Simulation summary

compound  case  method  remark  ΔE_B(O 1s, initial state) with respect to the pristine-film O average [eV]  change in the atom's initial-state O 1s binding energy on introducing the defect [eV]
a-InGaZnO4 (cooling rate 3 K/ps)  O atom (bonded to 1 In, 2 Ga and 1 Zn; 3.23 Å from the defect) at interstitial H (charge +1; as a hydroxyl; nearest metals In at 2.3 Å, Zn at 2.4 Å, Zn at 2.4 Å, Ga at 2.7 Å and In at 2.8 Å)  DFT-r2SCAN  not checked against measurements; a learned potential made the glass; includes a lasting rearrangement of the glass; without the cell's charged background, about 0.2 eV higher per unit of positive charge; with the core hole its sign may differ  0.06  0.13